Within DFT-r2SCAN, interstitial Zn at the 90° Shockley partial in Si (space group Fd3̄m) (Burgers vector 1/6⟨112⟩, line along ⟨110⟩, glide plane (111), core structure: glide set, with the double-period reconstruction, one defect per 15.4 Å of line) (remark: this method missed its lab check) is found to have a binding energy to the dislocation (positive = attractive) for a mid-gap Fermi level, charge state 0 at the core and +1 in the bulk of 1.07 eV, a binding energy to the dislocation in charge state +1 (positive = attractive) of 0.75 eV and a binding energy to the dislocation in charge state 0 (positive = attractive) of 1.08 eV.
Fe on Ga's site at the As core of the 30° Shockley partial in GaAs (space group F4̄3m) (Burgers vector 1/6⟨112⟩, line along ⟨110⟩, glide plane (111), core structure: glide set, with its core atoms paired along the line, one defect per 16.0 Å of line) was studied in DFT-r2SCAN (remark: this method missed its lab check in Si), where its binding energy to the dislocation in charge state 0 (positive = attractive) equals 0.25 eV.
Mn on Ga's site at the threading mixed (a+c) dislocation in GaN (space group P6₃mc) (1/3⟨11-23⟩ dislocation on (11̄00), line parallel to [0001], energetically preferred core among those found, defect–defect distance along the line 10.4 Å) was studied in DFT-r2SCAN (remark: this method missed its lab check in Si; may not be converged with the cell's size), where its binding energy to the dislocation in charge state 0 (positive = attractive) equals 1.76 eV, its binding energy to the dislocation in charge state +2 (positive = attractive) equals 2.45 eV, its binding energy to the dislocation in charge state +1 (positive = attractive) equals 1.75 eV and its binding energy to the dislocation in charge state -1 (positive = attractive) equals 1.25 eV.
Within DFT-r2SCAN, Ni on Si's site at the Si core of the basal 30° Shockley partial in SiC (space group P6₃mc) (4H polytype, Burgers vector 1/3⟨1-100⟩, line along ⟨11-20⟩, glide plane (0001), core structure: glide set, with its core atoms paired along the line, one defect per 12.3 Å of line) (remark: this method missed its lab check in Si) is found to have a defect–dislocation interaction energy, attraction counted as positive, Fermi energy 0.44 eV above the valence band edge of 2.22 eV and a defect–dislocation interaction energy, attraction counted as positive, Fermi energy 2.44 eV above the valence band edge of 1.23 eV.
Nb on Mo's site at the 1/2⟨111⟩ edge dislocation in Mo (space group Im3̄m) (dislocation with b = 1/2⟨111⟩ lying along ⟨112⟩ in the (110) slip plane, defect–image distance 7.7 Å along the line) was studied in RPBE on PBEsol geometries (remark: the same calculation in r2SCAN missed its lab check in other metals), where its E_b to the dislocation, positive if attractive equals 0.29 eV.